Relaxed structures from a DFT study of the reaction O-H* + Ni(iPr-amd)2 → O-Ni(iPr-amd)* + HiPr-amd (first ligand exchange; iPr-amd = N,N'-diisopropylacetamidinato) on hydroxylated α-Al2O3(0001), with 15.3 bridging OH per nm²

They can include metastable forms and reference structures, such as a clean host or a free molecule. Learned potentials proposed many of the starting structures, and made any amorphous part.

A slab (Al49C16H55N4NiO84), relaxed in r2SCAN+rVV10 with the first 35 atoms held:
209
Lattice="12.5758 0 0 -6.2879 10.891 0 0 0 27.5" pbc="T T F"
Al 0.001 0 6
Al 8.085 1.556 6
Al 3.594 3.112 6
Al -0.897 4.668 6
Al 7.187 6.224 6
Al 2.696 7.78 6
Al -1.796 9.335 6
O 11.002 0.59 6.137
O 1.299 1.069 6.137
O 3.871 1.453 6.137
O 6.511 2.146 6.137
O 9.383 2.625 6.137
O -0.621 3.009 6.137
O 2.019 3.702 6.137
O 4.892 4.181 6.137
O 7.464 4.565 6.137
O -2.472 5.258 6.137
O 0.401 5.737 6.137
O 2.972 6.121 6.137
O 5.612 6.814 6.137
O -4.091 7.293 6.137
O -1.519 7.677 6.137
O 1.121 8.369 6.137
O 3.994 8.848 6.137
O 6.565 9.233 6.137
O -3.37 9.925 6.137
O -0.498 10.404 6.137
O 2.074 10.789 6.137
Al 5.391 1.038 7.002
Al 0.899 2.594 7.002
Al 8.984 4.149 7.002
Al 4.492 5.705 7.002
Al 0.001 7.261 7.002
Al -4.491 8.817 7.002
Al 3.594 10.373 7.002
Al 2.697 0.518 7.28
Al 10.78 2.074 7.28
Al 6.288 3.631 7.281
Al 1.797 5.186 7.28
Al -2.693 6.743 7.282
Al 5.39 8.299 7.28
Al 0.898 9.855 7.281
O 4.277 0.064 8.282
O 6.788 0.562 8.278
O 9.598 0.935 8.275
O -0.213 1.619 8.279
O 2.299 2.114 8.275
O 5.105 2.491 8.278
O 7.864 3.181 8.284
O 10.379 3.671 8.277
O 0.613 4.045 8.278
O 3.376 4.735 8.277
O 5.889 5.228 8.28
O 8.696 5.6 8.283
O -1.113 6.286 8.282
O 1.4 6.78 8.282
O 4.205 7.155 8.28
O 6.972 7.845 8.28
O -3.087 8.336 8.28
O -0.282 8.709 8.282
O 2.477 9.402 8.278
O 4.994 9.895 8.273
O -4.768 10.266 8.277
Al 3.593 3.113 9.144
Al -0.9 4.663 9.149
Al 7.183 6.227 9.149
Al -6.281 10.886 9.15
Al 8.085 1.555 9.153
Al 2.694 7.784 9.151
Al -1.79 9.334 9.16
Al 5.388 1.036 9.613
Al 0.898 2.585 9.608
Al 8.971 4.152 9.613
Al 4.486 5.711 9.609
Al 0.005 7.258 9.612
Al -4.48 8.819 9.612
Al 3.593 10.378 9.606
O 3.812 8.744 10.447
O 8.364 0.133 10.452
O 11.192 0.477 10.457
O 1.125 0.958 10.465
O 3.87 1.672 10.464
O 6.683 2.041 10.473
O 9.189 2.522 10.461
O -0.626 3.224 10.456
O 2.196 3.588 10.455
O 4.693 4.083 10.464
O 7.448 4.797 10.478
O -2.293 5.14 10.472
O 0.206 5.629 10.48
O 2.965 6.334 10.476
O 5.795 6.713 10.47
O 8.311 7.187 10.466
O -1.505 7.881 10.477
O 1.309 8.251 10.477
O 6.575 9.461 10.453
O -3.167 9.796 10.475
O -0.676 10.294 10.464
Al 2.716 0.494 11.403
Al 10.772 2.056 11.375
Al 6.264 3.633 11.389
Al 1.784 5.176 11.387
Al -2.683 6.734 11.392
Al 5.399 8.332 11.385
Al 0.918 9.876 11.384
Al 0 0.028 11.723
Al 8.058 1.595 11.731
Al 3.549 3.102 11.706
Al -0.931 4.642 11.719
Al 7.179 6.265 11.712
Al 2.719 7.792 11.716
Al -1.767 9.333 11.742
O 6.932 0.469 12.587
O 9.598 1.099 12.561
O -0.414 1.554 12.611
O 2.431 1.979 12.589
H 0.327 2.186 12.602
O 5.091 2.718 12.595
O 7.646 3.138 12.606
O 10.504 3.526 12.584
H 8.4 3.754 12.616
O 0.616 4.225 12.575
O 3.116 4.61 12.633
O 5.965 5.196 12.617
O 8.697 5.766 12.58
O 1.537 6.709 12.64
O 4.249 7.436 12.613
O 6.786 7.785 12.612
O -2.895 8.202 12.628
H 7.525 8.417 12.641
O -0.225 8.988 12.643
O 2.309 9.334 12.584
O 5.136 9.813 12.573
H 3.065 9.946 12.609
O -4.752 10.41 12.559
O -2.197 10.861 12.627
H 4.846 0.582 12.668
H 3.944 5.093 12.725
O -1.34 6.141 12.669
H -0.498 6.609 12.711
H 4.683 6.6 12.814
H 0.209 8.149 12.829
H 7.218 0.068 13.411
H -1.707 3.253 13.429
H 5.38 9.446 13.425
H 9.783 1.32 13.473
H 2.763 1.839 13.482
H 5.156 3.069 13.493
H 0.813 4.395 13.503
H 6.264 4.914 13.488
H 8.842 6.056 13.48
H 1.945 6.406 13.463
H -2.487 7.931 13.453
H -4.586 10.662 13.467
H 3.301 8.586 14.533
H 0.908 1.383 14.608
H 7.496 3.753 14.771
H 6.344 1.462 14.942
H -1.357 4.512 14.935
H 3.102 0.186 15.153
H -0.526 2.964 15.187
H 5.085 0.267 15.251
H 1.208 8.102 15.337
H 4.919 6.807 15.385
C 3.692 8.524 15.545
H -5.537 10.76 15.508
C 1.131 0.894 15.556
C 5.543 1.183 15.625
N 4.891 3.612 15.598
H 4.617 9.108 15.587
N 3.239 2.19 15.7
C 4.552 2.307 15.678
C -0.983 3.817 15.691
Ni 3.061 4.155 15.75
N 3.043 6.06 15.66
N 1.244 4.862 15.82
C 2.619 0.871 15.866
C 7.423 3.745 15.859
C 1.739 6.109 15.877
H -0.148 7.117 15.871
C 4.031 7.092 15.96
C 0.901 7.343 16.055
H 7.707 2.746 16.196
H 5.954 5.226 16.234
H 2.993 8.993 16.239
H 0.575 1.405 16.34
H -1.831 3.459 16.279
H 8.158 4.444 16.267
C 6.03 4.144 16.361
H 5.98 0.981 16.606
C 0.034 4.536 16.57
H -0.438 5.466 16.905
H 0.998 7.766 17.058
C 2.842 0.332 17.28
H -3.924 10.247 17.394
H 3.902 0.222 17.512
C 4.371 7.071 17.452
H 1.011 2.893 17.591
H 5.223 7.723 17.662
C 0.409 3.767 17.836
H 4.605 6.067 17.797
C 5.898 3.832 17.853
H 2.403 1.015 18.011
H 6.104 2.776 18.045
H 3.517 7.436 18.03
H 4.889 4.044 18.21
H -0.482 3.443 18.379
H 6.609 4.42 18.44
H 1.008 4.398 18.495

A slab (Al49C16H55N4NiO84), relaxed in r2SCAN+rVV10 with the first 35 atoms held:
209
Lattice="12.5758 0 0 -6.2879 10.891 0 0 0 27.5" pbc="T T F"
Al 0.001 0 6
Al 8.085 1.556 6
Al 3.594 3.112 6
Al -0.897 4.668 6
Al 7.187 6.224 6
Al 2.696 7.78 6
Al -1.796 9.335 6
O 11.002 0.59 6.137
O 1.299 1.069 6.137
O 3.871 1.453 6.137
O 6.511 2.146 6.137
O 9.383 2.625 6.137
O -0.621 3.009 6.137
O 2.019 3.702 6.137
O 4.892 4.181 6.137
O 7.464 4.565 6.137
O -2.472 5.258 6.137
O 0.401 5.737 6.137
O 2.972 6.121 6.137
O 5.612 6.814 6.137
O -4.091 7.293 6.137
O -1.519 7.677 6.137
O 1.121 8.369 6.137
O 3.994 8.848 6.137
O 6.565 9.233 6.137
O -3.37 9.925 6.137
O -0.498 10.404 6.137
O 2.074 10.789 6.137
Al 5.391 1.038 7.002
Al 0.899 2.594 7.002
Al 8.984 4.149 7.002
Al 4.492 5.705 7.002
Al 0.001 7.261 7.002
Al -4.491 8.817 7.002
Al 3.594 10.373 7.002
Al 2.697 0.518 7.281
Al 10.78 2.074 7.28
Al 6.288 3.63 7.28
Al 1.797 5.186 7.28
Al -2.693 6.743 7.282
Al 5.39 8.3 7.281
Al 0.898 9.855 7.281
O 4.277 0.064 8.282
O 6.788 0.562 8.278
O 9.598 0.935 8.276
O -0.213 1.619 8.279
O 2.299 2.114 8.274
O 5.105 2.49 8.277
O 7.865 3.18 8.283
O 10.379 3.67 8.277
O 0.613 4.045 8.277
O 3.375 4.736 8.277
O 5.889 5.228 8.279
O 8.697 5.6 8.281
O -1.113 6.286 8.281
O 1.4 6.781 8.283
O 4.204 7.155 8.281
O 6.972 7.845 8.279
O -3.087 8.336 8.28
O -0.282 8.709 8.282
O 2.477 9.402 8.279
O 4.994 9.895 8.274
O -4.769 10.266 8.278
Al 3.593 3.113 9.143
Al -0.899 4.664 9.148
Al 7.184 6.226 9.147
Al 8.085 1.555 9.154
Al 2.694 7.784 9.153
Al -1.79 9.333 9.16
Al -6.282 10.886 9.151
Al 5.388 1.035 9.612
Al 0.897 2.585 9.608
Al 8.972 4.151 9.612
Al 4.485 5.712 9.609
Al 0.006 7.259 9.612
Al -4.481 8.819 9.612
Al 3.593 10.378 9.608
O 3.812 8.744 10.45
O 8.363 0.134 10.454
O 11.193 0.477 10.458
O 1.125 0.959 10.466
O 3.87 1.671 10.463
O 6.683 2.042 10.472
O 9.188 2.522 10.464
O -0.626 3.224 10.456
O 2.195 3.589 10.455
O 4.69 4.08 10.459
O 7.449 4.795 10.473
O -2.291 5.14 10.47
O 0.207 5.63 10.481
O 2.966 6.335 10.478
O 5.795 6.714 10.467
O 8.31 7.186 10.464
O -1.506 7.881 10.477
O 1.309 8.252 10.479
O 6.575 9.46 10.456
O -3.168 9.796 10.475
O -0.676 10.294 10.464
Al 2.716 0.494 11.4
Al 10.772 2.055 11.376
Al 6.263 3.634 11.383
Al 1.785 5.178 11.389
Al -2.684 6.733 11.391
Al 5.4 8.33 11.388
Al 0.918 9.878 11.389
Al 0.001 0.028 11.725
Al 8.056 1.599 11.735
Al 3.547 3.104 11.702
Al -0.931 4.642 11.718
Al 7.177 6.261 11.708
Al 2.717 7.794 11.72
Al -1.768 9.332 11.742
O 6.926 0.472 12.585
H 4.851 0.584 12.645
O 9.598 1.099 12.561
O -0.415 1.554 12.613
O 2.435 1.978 12.59
H 0.324 2.187 12.606
O 5.088 2.711 12.591
O 7.638 3.135 12.619
O 10.505 3.525 12.584
H 8.387 3.756 12.636
O 0.616 4.224 12.575
O 3.119 4.612 12.631
O 5.958 5.185 12.593
O 8.697 5.762 12.572
O 1.537 6.71 12.643
O 4.247 7.442 12.619
O 6.786 7.778 12.615
O -2.899 8.202 12.625
H 7.527 8.406 12.646
O -0.227 8.988 12.645
O 2.306 9.336 12.589
O 5.139 9.813 12.577
H 3.061 9.949 12.613
O -4.75 10.413 12.562
O -2.194 10.864 12.624
H 3.948 5.095 12.711
O -1.341 6.141 12.668
H -0.5 6.611 12.709
H 4.674 6.609 12.842
H 0.209 8.15 12.833
H 7.199 0.094 13.424
H -1.703 3.248 13.425
H 5.385 9.449 13.43
H 9.789 1.312 13.473
H 2.787 1.826 13.472
H 5.164 3.069 13.482
H 0.811 4.408 13.501
H 6.257 4.889 13.459
H 8.848 6.035 13.477
H 1.948 6.419 13.469
H -2.498 7.933 13.455
H -4.586 10.67 13.469
H 1.008 1.476 14.601
H 3.427 8.643 14.558
H 5.244 0.659 14.934
H -1.354 4.59 14.865
H 7.557 3.832 15.018
H 7.062 5.536 14.975
H -0.552 3.04 15.198
H 3.217 0.336 15.253
H 6.54 1.803 15.294
H 1.164 8.202 15.318
H -5.436 10.861 15.519
C 1.21 1.003 15.561
C 7.25 4.682 15.632
H 4.892 6.864 15.64
C 3.706 8.617 15.609
C 5.59 1.408 15.651
C 4.581 2.515 15.747
N 4.879 3.83 15.713
C -1.023 3.913 15.656
N 2.979 6.182 15.681
H 4.635 9.182 15.734
N 3.271 2.355 15.767
Ni 3.03 4.299 15.824
H -0.215 7.237 15.837
C 2.686 1.024 15.929
N 1.194 4.969 15.854
C 1.67 6.218 15.892
C 0.833 7.456 16.04
C 3.951 7.188 16.096
H -1.902 3.579 16.215
H 2.944 9.125 16.201
H 0.616 1.515 16.318
H 8.088 4.961 16.278
C 6.013 4.379 16.48
H 5.749 0.91 16.608
C -0.041 4.644 16.562
H 5.651 5.341 16.839
H -0.527 5.576 16.872
H 0.912 7.891 17.039
C 2.857 0.519 17.364
H 6.95 2.677 17.494
H -3.877 10.419 17.474
H 0.894 3.001 17.62
C 4.099 7.172 17.621
H 3.905 0.454 17.655
C 6.378 3.575 17.73
C 0.294 3.882 17.843
H 4.964 7.762 17.936
H 4.207 6.154 18.001
H 2.356 1.199 18.056
H 3.209 7.606 18.085
H 5.478 3.281 18.276
H -0.615 3.569 18.362
H 6.992 4.188 18.393
H 0.88 4.513 18.514

A slab (Al49C16H55N4NiO84), relaxed in r2SCAN+rVV10 with the first 35 atoms held:
209
Lattice="12.5758 0 0 -6.2879 10.891 0 0 0 27.5" pbc="T T F"
Al 0.001 0 6
Al 8.085 1.556 6
Al 3.594 3.112 6
Al -0.897 4.668 6
Al 7.187 6.224 6
Al 2.696 7.78 6
Al -1.796 9.335 6
O 11.002 0.59 6.137
O 1.299 1.069 6.137
O 3.871 1.453 6.137
O 6.511 2.146 6.137
O 9.383 2.625 6.137
O -0.621 3.009 6.137
O 2.019 3.702 6.137
O 4.892 4.181 6.137
O 7.464 4.565 6.137
O -2.472 5.258 6.137
O 0.401 5.737 6.137
O 2.972 6.121 6.137
O 5.612 6.814 6.137
O -4.091 7.293 6.137
O -1.519 7.677 6.137
O 1.121 8.369 6.137
O 3.994 8.848 6.137
O 6.565 9.233 6.137
O -3.37 9.925 6.137
O -0.498 10.404 6.137
O 2.074 10.789 6.137
Al 5.391 1.038 7.002
Al 0.899 2.594 7.002
Al 8.984 4.149 7.002
Al 4.492 5.705 7.002
Al 0.001 7.261 7.002
Al -4.491 8.817 7.002
Al 3.594 10.373 7.002
Al 2.696 0.52 7.281
Al 10.779 2.075 7.28
Al 6.288 3.631 7.282
Al 1.797 5.185 7.28
Al -2.694 6.743 7.281
Al 5.391 8.298 7.28
Al 0.899 9.855 7.281
O 4.276 0.068 8.283
O 6.789 0.561 8.278
O 9.597 0.929 8.276
O -0.217 1.619 8.278
O 2.298 2.115 8.279
O 5.104 2.491 8.281
O 7.865 3.178 8.279
O 10.38 3.671 8.275
O 0.613 4.045 8.276
O 3.376 4.735 8.279
O 5.889 5.227 8.277
O 8.699 5.602 8.277
O -1.114 6.29 8.281
O 1.399 6.78 8.28
O 4.206 7.156 8.28
O 6.973 7.845 8.279
O -3.088 8.341 8.28
O -0.281 8.713 8.28
O 2.48 9.397 8.283
O 4.992 9.891 8.278
O -4.772 10.268 8.278
Al 8.084 1.556 9.149
Al 2.694 7.773 9.149
Al -6.284 10.889 9.147
Al 3.591 3.114 9.154
Al -0.899 4.664 9.15
Al 7.187 6.222 9.15
Al -1.79 9.339 9.153
Al 5.386 1.047 9.617
Al 0.895 2.592 9.611
Al 8.977 4.151 9.611
Al 4.488 5.704 9.61
Al -0.003 7.259 9.61
Al -4.482 8.821 9.61
Al 3.589 10.368 9.608
O 9.194 2.512 10.448
O 8.36 0.116 10.461
O 11.183 0.468 10.464
O 1.111 0.962 10.464
O 3.871 1.679 10.476
O 6.683 2.037 10.48
O -0.629 3.229 10.454
O 2.198 3.592 10.46
O 4.697 4.085 10.473
O 7.466 4.792 10.463
O -2.288 5.15 10.463
O 0.205 5.63 10.468
O 2.967 6.334 10.475
O 5.8 6.709 10.457
O 8.312 7.192 10.465
O -1.511 7.906 10.468
O 1.306 8.252 10.469
O 3.812 8.733 10.473
O 6.57 9.457 10.456
O -3.181 9.819 10.475
O -0.68 10.304 10.469
Al 2.695 0.523 11.408
Al 10.771 2.068 11.368
Al 6.28 3.65 11.428
Al 1.763 5.168 11.397
Al -2.676 6.751 11.391
Al 5.412 8.295 11.36
Al 0.904 9.85 11.38
Al 12.552 0.019 11.715
Al 8.057 1.583 11.714
Al 3.573 3.131 11.721
Al -0.94 4.68 11.725
Al 7.214 6.238 11.721
Al 2.676 7.775 11.714
Al -1.812 9.366 11.725
O 6.959 0.433 12.623
O 9.598 1.089 12.563
O -0.431 1.547 12.608
O 2.428 2.005 12.585
H 0.31 2.179 12.601
O 5.097 2.726 12.625
O 7.669 3.104 12.597
O 10.501 3.54 12.58
H 8.414 3.725 12.643
O 0.581 4.203 12.576
O 3.078 4.607 12.65
O 6.099 5.141 12.63
O 8.743 5.768 12.557
O -1.313 6.211 12.637
O 1.548 6.665 12.617
O 4.234 7.26 12.587
O 6.773 7.766 12.613
O -2.932 8.231 12.616
H 7.52 8.389 12.644
O -0.271 8.89 12.583
O 2.295 9.308 12.619
O 5.144 9.758 12.606
H 3.042 9.933 12.621
O -4.775 10.429 12.568
O -2.217 10.878 12.646
H 4.801 0.628 12.689
H 5.292 5.669 12.666
H -0.539 6.798 12.66
H 3.673 5.329 12.862
H 7.415 0.133 13.414
H -1.688 3.261 13.413
H -2.529 7.923 13.431
H 5.569 9.472 13.419
H 9.764 1.385 13.459
H 2.724 1.886 13.494
H 5.185 3.188 13.47
H 0.778 4.406 13.496
H 8.856 5.971 13.484
H 1.885 6.394 13.478
H 4.369 7.623 13.465
H -0.143 9.235 13.466
H -4.607 10.704 13.469
H 0.808 1.373 14.619
H 7.192 4.143 14.604
H 3.063 8.655 14.632
H 6.176 1.54 14.871
H -1.477 4.516 14.917
H 3.016 0.221 15.181
H -0.661 2.965 15.203
H 4.985 0.34 15.372
H 1.017 8.114 15.448
H 4.725 6.828 15.489
H -5.616 10.756 15.535
C 1.035 0.897 15.573
C 5.446 1.288 15.64
C 3.496 8.56 15.629
N 3.111 2.232 15.714
C 4.427 2.388 15.704
N 4.724 3.692 15.656
C -1.142 3.817 15.688
C 7.239 3.977 15.678
N 2.839 6.094 15.661
H 4.423 9.14 15.657
Ni 2.891 4.188 15.795
C 2.522 0.904 15.89
H 7.578 2.954 15.856
N 1.067 4.872 15.918
C 1.537 6.116 15.943
H -0.351 7.129 15.962
C 3.815 7.114 16.029
H 7.99 4.646 16.11
H 10.557 3.46 16.233
C 0.699 7.346 16.151
H 0.468 1.409 16.349
C 5.891 4.266 16.336
H 5.748 5.344 16.252
H 2.812 9.03 16.338
H 5.968 1.171 16.592
C -0.166 4.529 16.615
H -0.656 5.451 16.947
H 0.798 7.746 17.163
C 2.752 0.377 17.308
H -3.987 10.28 17.429
H 3.813 0.302 17.545
C 4.112 7.06 17.528
H 0.789 2.875 17.638
C 5.911 3.911 17.825
H 4.332 6.043 17.848
H 4.962 7.7 17.78
C 0.172 3.741 17.879
H 2.292 1.055 18.031
H 6.212 2.872 17.977
H 3.244 7.412 18.091
H 4.924 4.042 18.273
H -0.735 3.402 18.384
H 6.623 4.541 18.363
H 0.745 4.365 18.569

A slab (Al49H21O84), relaxed in r2SCAN+rVV10 with the first 35 atoms held:
154
Lattice="12.5758 0 0 -6.2879 10.891 0 0 0 27.5" pbc="T T F"
Al 0.001 0 6
Al 8.085 1.556 6
Al 3.594 3.112 6
Al -0.897 4.668 6
Al 7.187 6.224 6
Al 2.696 7.78 6
Al -1.796 9.335 6
O 11.002 0.59 6.137
O 1.299 1.069 6.137
O 3.871 1.453 6.137
O 6.511 2.146 6.137
O 9.383 2.625 6.137
O -0.621 3.009 6.137
O 2.019 3.702 6.137
O 4.892 4.181 6.137
O 7.464 4.565 6.137
O -2.472 5.258 6.137
O 0.401 5.737 6.137
O 2.972 6.121 6.137
O 5.612 6.814 6.137
O -4.091 7.293 6.137
O -1.519 7.677 6.137
O 1.121 8.369 6.137
O 3.994 8.848 6.137
O 6.565 9.233 6.137
O -3.37 9.925 6.137
O -0.498 10.404 6.137
O 2.074 10.788 6.137
Al 5.39 1.038 7.002
Al 0.899 2.594 7.002
Al 8.984 4.149 7.002
Al 4.492 5.705 7.002
Al 0.001 7.261 7.002
Al -4.49 8.817 7.002
Al 3.594 10.373 7.002
Al 2.695 0.518 7.28
Al 10.78 2.075 7.281
Al 6.289 3.63 7.28
Al 1.797 5.188 7.281
Al -2.693 6.743 7.281
Al 5.389 8.3 7.281
Al 0.9 9.854 7.281
O 4.277 0.064 8.281
O 6.788 0.561 8.278
O 9.597 0.936 8.278
O -0.215 1.622 8.281
O 2.298 2.114 8.276
O 5.105 2.489 8.28
O 7.866 3.18 8.283
O 10.38 3.671 8.278
O 0.615 4.044 8.279
O 3.377 4.732 8.28
O 5.89 5.226 8.28
O 8.697 5.6 8.28
O -1.113 6.287 8.281
O 1.402 6.781 8.28
O 4.207 7.155 8.28
O 6.969 7.846 8.279
O -3.091 8.338 8.276
O -0.281 8.711 8.278
O 2.478 9.402 8.28
O 4.992 9.896 8.277
O -4.773 10.268 8.278
Al 3.592 3.11 9.146
Al 7.185 6.226 9.146
Al -1.792 9.33 9.149
Al 8.087 1.555 9.152
Al -0.897 4.665 9.151
Al 2.696 7.782 9.159
Al -6.287 10.89 9.155
Al 5.389 1.032 9.61
Al 0.892 2.591 9.611
Al 8.978 4.153 9.612
Al 4.489 5.709 9.609
Al 0.006 7.259 9.613
Al -4.493 8.821 9.609
Al 3.591 10.376 9.615
O 8.36 0.128 10.462
O 11.186 0.486 10.465
O 1.115 0.964 10.468
O 3.866 1.667 10.461
O 6.69 2.036 10.467
O 9.19 2.527 10.469
O -0.625 3.234 10.463
O 2.201 3.582 10.467
O 4.698 4.076 10.471
O 7.453 4.795 10.472
O -2.29 5.146 10.468
O 0.217 5.63 10.469
O 2.976 6.33 10.471
O 5.793 6.709 10.472
O 8.306 7.188 10.457
O -1.516 7.896 10.462
O 1.313 8.246 10.47
O 3.805 8.743 10.461
O 6.566 9.464 10.457
O -3.181 9.806 10.465
O -0.677 10.295 10.466
Al 2.696 0.499 11.386
Al 10.776 2.076 11.389
Al 6.278 3.633 11.373
Al 1.801 5.18 11.39
Al -2.688 6.74 11.385
Al 5.391 8.33 11.395
Al 0.915 9.845 11.385
Al -0.017 0.032 11.733
Al 8.054 1.587 11.727
Al 3.555 3.092 11.713
Al -0.917 4.687 11.722
Al 7.177 6.267 11.706
Al 2.703 7.783 11.741
Al -1.806 9.348 11.72
O 6.939 0.444 12.615
H 4.836 0.582 12.643
O 9.594 1.12 12.571
O -0.423 1.554 12.629
O 2.44 1.971 12.609
O 5.113 2.666 12.555
O 7.636 3.125 12.623
O -2.049 3.563 12.607
H 8.393 3.735 12.649
O 0.623 4.208 12.569
O 3.157 4.598 12.648
O 5.985 5.173 12.618
O 8.696 5.767 12.571
O -1.318 6.208 12.628
O 1.581 6.648 12.62
H -0.571 6.829 12.648
O 4.244 7.448 12.634
O 6.781 7.782 12.606
O -2.933 8.218 12.608
H 7.523 8.408 12.64
O -0.266 8.87 12.565
O 2.277 9.319 12.612
O 5.123 9.814 12.578
H 3.045 9.915 12.646
O -4.764 10.421 12.561
O -2.211 10.867 12.627
H 0.323 2.176 12.65
H 3.99 5.082 12.656
H 4.675 6.629 12.891
H 7.352 0.149 13.43
H 2.826 1.69 13.442
H -1.663 3.278 13.439
H 6.371 4.878 13.448
H -2.533 7.933 13.433
H 5.35 9.451 13.436
H 9.775 1.351 13.481
H 5.304 2.841 13.475
H 0.785 4.474 13.474
H 8.854 6.051 13.471
H 1.981 6.384 13.452
H -0.092 9.124 13.471
H -4.597 10.647 13.475

A slab (Al49C8H37N2NiO84), relaxed in r2SCAN+rVV10 with the first 35 atoms held:
181
Lattice="12.5758 0 0 -6.2879 10.891 0 0 0 27.5" pbc="T T F"
Al 0.001 0 6
Al 8.085 1.556 6
Al 3.594 3.112 6
Al -0.897 4.668 6
Al 7.187 6.224 6
Al 2.696 7.78 6
Al -1.796 9.335 6
O 11.002 0.59 6.137
O 1.299 1.069 6.137
O 3.871 1.453 6.137
O 6.511 2.146 6.137
O 9.383 2.625 6.137
O -0.621 3.009 6.137
O 2.019 3.702 6.137
O 4.892 4.181 6.137
O 7.464 4.565 6.137
O -2.472 5.258 6.137
O 0.401 5.737 6.137
O 2.972 6.121 6.137
O 5.612 6.814 6.137
O -4.091 7.293 6.137
O -1.519 7.677 6.137
O 1.121 8.369 6.137
O 3.994 8.848 6.137
O 6.565 9.233 6.137
O -3.37 9.925 6.137
O -0.498 10.404 6.137
O 2.074 10.789 6.137
Al 5.391 1.038 7.002
Al 0.899 2.594 7.002
Al 8.984 4.149 7.002
Al 4.492 5.705 7.002
Al 0.001 7.261 7.002
Al -4.491 8.817 7.002
Al 3.594 10.373 7.002
Al 2.694 0.519 7.281
Al 10.78 2.074 7.281
Al 6.289 3.631 7.28
Al 1.798 5.189 7.281
Al -2.695 6.743 7.279
Al 5.389 8.298 7.282
Al 0.901 9.853 7.281
O 4.274 0.067 8.279
O 6.788 0.559 8.276
O 9.598 0.931 8.278
O -0.215 1.621 8.28
O 2.296 2.119 8.284
O 5.107 2.491 8.283
O 7.869 3.176 8.28
O 10.381 3.67 8.276
O 0.617 4.044 8.282
O 3.378 4.729 8.28
O 5.89 5.223 8.281
O 8.698 5.6 8.278
O -1.118 6.289 8.275
O 1.399 6.784 8.279
O 4.209 7.155 8.277
O 6.972 7.845 8.279
O -3.093 8.339 8.276
O -0.284 8.713 8.277
O 2.478 9.398 8.283
O 4.992 9.893 8.278
O -4.775 10.27 8.279
Al 8.088 1.551 9.149
Al -0.901 4.667 9.144
Al -1.795 9.334 9.145
Al 3.595 3.113 9.151
Al 7.188 6.223 9.151
Al 2.7 7.777 9.169
Al 6.287 10.889 9.152
Al 5.389 1.037 9.609
Al 0.896 2.597 9.615
Al 8.979 4.147 9.61
Al 4.493 5.71 9.607
Al -0.004 7.264 9.607
Al -4.496 8.815 9.61
Al 3.591 10.364 9.616
O 0.198 5.629 10.446
O 2.977 6.33 10.45
O 8.359 0.118 10.463
O 11.186 0.476 10.468
O 1.114 0.968 10.47
O 3.864 1.676 10.46
O 6.698 2.032 10.461
O 9.195 2.518 10.465
O -0.627 3.227 10.459
O 2.204 3.599 10.496
O 4.693 4.081 10.485
O 7.461 4.787 10.463
O -2.293 5.142 10.466
O 5.804 6.703 10.461
O 8.304 7.187 10.465
O -1.523 7.899 10.459
O 1.299 8.245 10.478
O 3.802 8.736 10.469
O 6.566 9.459 10.463
O -3.188 9.812 10.465
O -0.684 10.301 10.461
Al 2.694 0.511 11.382
Al 10.777 2.067 11.387
Al 6.297 3.628 11.377
Al 1.765 5.219 11.365
Al -2.688 6.737 11.389
Al 5.387 8.302 11.387
Al 0.906 9.842 11.384
Al 12.555 0.022 11.726
Al 8.062 1.572 11.721
Al 3.571 3.111 11.724
Al -0.925 4.673 11.711
Al 7.167 6.249 11.721
Al -1.82 9.348 11.708
Al 2.654 7.751 11.773
O 5.131 2.643 12.536
O 4.248 7.329 12.548
O 6.946 0.438 12.623
H 4.833 0.588 12.63
O 9.601 1.097 12.567
O -0.426 1.542 12.63
O 2.465 1.991 12.628
O 7.656 3.096 12.626
O -2.05 3.55 12.608
O 0.615 4.191 12.567
O 6.023 5.116 12.594
H 4.057 5.206 12.605
O 8.706 5.765 12.57
O -1.303 6.199 12.621
O 1.628 6.574 12.639
O 6.773 7.769 12.626
O -2.934 8.216 12.612
H 7.528 8.381 12.65
O -0.286 8.89 12.571
O 2.274 9.313 12.626
O 5.14 9.786 12.607
H 3.046 9.905 12.639
O -4.764 10.437 12.569
O -2.214 10.871 12.624
H 0.312 2.175 12.661
H 8.408 3.711 12.659
O 3.242 4.663 12.703
H -0.526 6.786 12.651
H 7.386 0.136 13.423
H 2.885 1.663 13.428
H 5.388 2.783 13.446
H -1.646 3.269 13.433
H 0.704 4.604 13.439
H -2.52 7.937 13.433
H 5.51 9.485 13.44
H 9.776 1.351 13.472
H 6.357 4.849 13.453
H 8.862 6.036 13.474
H 4.399 7.477 13.482
H -0.212 9.262 13.451
H -4.607 10.698 13.476
Ni 2.405 5.734 14.085
H 1.124 8.412 14.467
H 1.511 2.834 14.833
H 4.06 2.88 14.764
H -0.818 7.01 15.071
N 1.838 6.836 15.451
C 1.035 8.038 15.487
H -1.033 8.676 15.648
N 2.852 4.982 15.809
C -0.442 7.761 15.77
C 1.579 2.876 15.923
C 4.087 2.9 15.854
H 2.671 9.292 16.136
H 4.121 1.873 16.222
H 4.994 3.421 16.165
H 1.581 1.853 16.31
H 0.681 3.377 16.294
C 2.845 3.63 16.339
H 1.076 10.05 16.27
C 2.105 5.936 16.378
C 1.627 9.114 16.398
H -0.603 7.402 16.789
H 2.878 3.681 17.436
H 1.578 8.848 17.455
C 1.645 5.931 17.803
H 0.877 5.168 17.953
H 1.229 6.892 18.088
H 2.476 5.694 18.47
